Computed values

At the DFT (r2SCAN) level, thermessaite (K2Al(SO4)F3) (absolute temperature 300 K) shows a frequency at 50% cumulative lattice thermal conductivity of 77 cm⁻¹ and a frequency at 90% cumulative lattice thermal conductivity of 480 cm⁻¹.
According to r2SCAN+rVV10 and r2SCAN, rhombohedral Te2Se (No. 160) has a maximum thickness-shear electromechanical coupling coefficient k² of 3.2 %, a maximum effective transverse piezoelectric coefficient e31,f of 1.31 C/m² and a max. energy harvesting FoM of 1.5 GPa.
At the r2SCAN+rVV10 level, monoclinic platinum(IV) sulfate (No. 12) (absolute temperature 600 K) shows an upper cut-off frequency enclosing 50% of the integrated spectral thermal conductivity κ(ω) for 100 nm grains of 70 cm⁻¹ and an upper cut-off frequency enclosing 90% of the integrated spectral thermal conductivity κ(ω) for 100 nm grains of 336 cm⁻¹.
According to HSE06 + spin-orbit coupling, monoclinic CaYBiSe4 (No. 10) has a relaxation-time-normalized electrical conductivity of the undoped crystal at 900 K of 0.00035 ×10¹⁸ per Ω m s.
At the r2SCAN and r2SCAN+rVV10 level, triclinic Rb4In2S5 (No. 2) shows a highest polar LO phonon frequency of 367 cm⁻¹.
At the DFT (r2SCAN) level, trigonal AgSbTeO6 (No. 163) shows an upper limit of the phonon spectrum of 684 cm⁻¹, a highest LO phonon frequency at Γ of 678 cm⁻¹, a ⟨ωph⟩ of 371 cm⁻¹, a Debye temperature from the mean phonon frequency of 711 K, a maximum phonon gap of 107 cm⁻¹ and an E_ZPE of 68.9 meV atom⁻¹.
According to HSE06 + spin-orbit coupling, free holes in monoclinic C4H14CdCl4N2 (No. 14) has a (S²σ/τ)_max at room temperature of 13 ×10¹⁰ W/(m K² s), a (S²σ/τ)_max at T = 600 K of 16 ×10¹⁰ W/(m K² s) and a (S²σ/τ)_max at T = 900 K of 16 ×10¹⁰ W/(m K² s).
At the DFT (r2SCAN) level, NiMnSe2 (P-3m1) (at 300 K) shows a cubic-to-harmonic force ratio in percent at classical thermal displacements of 21, a percent 4-phonon contribution to τ⁻¹ of heat-carrying phonons of 15 and a percentage of κ_lat carried by phonon coherences of 5.
According to HSE06 + spin-orbit coupling, holes in Mg2Al2S5 (P-3m1) has a (S²σ/τ)_max at room temperature of 8.9 ×10¹⁰ W/(m K² s), a (S²σ/τ)_max at T = 600 K of 19 ×10¹⁰ W/(m K² s) and a (S²σ/τ)_max at T = 900 K of 30 ×10¹⁰ W/(m K² s).
According to r2SCAN+rVV10, orthorhombic barium thioaluminate (No. 66) (absolute temperature 300 K) has a median velocity of phonons carrying heat along the worst-conducting direction of 2.0 km s⁻¹ and a median phonon lifetime (heat-carrying modes, minimum-κ direction) of 19 ps.
At the DFT (r2SCAN) level, orthorhombic Rb2Be2Si2O7 (No. 34) (remark: signs depend on the cell's orientation) shows a SHG coefficient d32 of 0.13 pm/V, a SHG coefficient d31 of -0.09 pm/V and a SHG coefficient d33 of 0.04 pm/V.
At the HSE06 + spin-orbit coupling level, Bi2Te3-type indium(III) telluride shows a relaxation-time-normalized electrical conductivity of the undoped crystal at room temperature of 110 ×10¹⁸ per Ω m s, a relaxation-time-normalized electrical conductivity of the undoped crystal at 600 K of 110 ×10¹⁸ per Ω m s and a relaxation-time-normalized electrical conductivity of the undoped crystal at 900 K of 120 ×10¹⁸ per Ω m s.
According to DFT (r2SCAN), tetragonal Ba2SrTi2O7 (No. 139) (remark: has imaginary modes; without LO-TO splitting) has a highest-frequency Γ mode without LO–TO splitting of 697 cm⁻¹.
At the DFT (r2SCAN) level, GeNb2O6 (R3) (remark: signs depend on the cell's orientation) shows a d11 of 0.4 pC/N, a d14 of -0.9 pC/N, a d15 of -10.9 pC/N, a d22 of 6.7 pC/N, a d31 of -0.5 pC/N and a d33 of 1.3 pC/N.
At the DFT (r2SCAN) level, cubic MoSBr (No. 216) (remark: signs depend on the cell's orientation) shows an ionic contribution to the clamped EO tensor element r41 of -0.69 pm/V.
In experiments on BaO (Fm-3m), the zone-centre LO phonon is 440 cm⁻¹. At the r2SCAN+rVV10 and r2SCAN level, hexagonal barium oxide (No. 194) shows a strongest IR peak position of 259 cm⁻¹, an intensity of the strongest IR band of 799 km/mol, a total infrared intensity of 1256 km/mol and a highest polar LO phonon frequency of 431 cm⁻¹.